Computed values

crystal  space group  system  measured  theory  remark  result
AgI  Fm-3m  (110) surface, 12.7 Å film  bulk AgI (phase not stated): band gap 2.8 eV (298 K)  DFT (LDA)  -  calculated E$_{gap}$ 0.7 eV
(010) InAl$_{3}$N$_{4}$ surface  No. 8  8.0 Å thick film  -  HSE06@PBE  -  E$_{vac}$ − E$_{CBM}$ 3.5 eV
CoNi$_{3}$Si$_{8}$  No. 47  point defect V$_{\mathrm{Ni}}$[0] (site 2 of 2), 24 atoms/cell  -  TPSS  -  DOS near E$_{F}$ (about ±0.4 eV) 0.248 states/eV per atom
(010) Al$_{2}$InGa$_{3}$Sb$_{6}$ surface  No. 8  6.6 Å thick film  -  DFT-r2SCAN  -  mean nearest-neighbour (NN) spacing 2.669 Å; slab thickness between the outermost nuclei 5.171 Å; shortest interatomic distance 2.641 Å
(11$\bar{2}$0) HgZn$_{2}$Te$_{3}$ surface  No. 156  4.4 Å thick film  -  HSE06@PBE  -  E$_{vac}$ − E$_{CBM}$ 3.0 eV
rutile VO2  P42/mnm  (100) surface, 6.8 Å film  -  DFT-r2SCAN  doubtful: it includes the strain energy of another functional's geometry  specific surface energy 0.9 J/m2
Bi2TiWO8  C2  neutral O vacancy (site 3 of 4), 24-atom cell  -  r²SCAN+rVV10  -  calculated widest band gap in the vicinity of the Fermi level 1.387 eV; calculated energy separation between the highest filled and lowest empty states 1.054 eV
Ti$_{2}$PdAu  No. 25  point defect Ga$_{\mathrm{Au}}$, doped with 12.5% gallium  -  DFT-PBEsol  -  DOS near E$_{F}$ (about ±0.4 eV) 1.105 states/eV per atom
ZrTi$_{2}$N$_{3}$  No. 164  point defect Sn$_{\mathrm{Ti}}$, 1 in every 8 substituted  -  vdW-DF-cx  doubtful: it includes the strain energy of another functional's geometry  substitution energy E$_{sub}$ 7.0 eV
AlBNP  No. 156  -  -  DFT-PBE  -  length of lattice vector a 3.173 Å; c-axis lattice parameter 5.331 Å; crystal density 2.957 g/cc; mean nearest-neighbour (NN) spacing 1.777 Å; shortest interatomic distance 1.605 Å
Sc$_{2}$AlN$_{3}$  No. 71  -  -  DFT-PBE  -  ΔE$_{f}$ -1.6 eV/atom
(010) HfTiSi$_{4}$ surface  No. 38  7.2 Å thick film  -  BLYP  -  DOS near E$_{F}$ (about ±0.2 eV) 0.660 states/eV per atom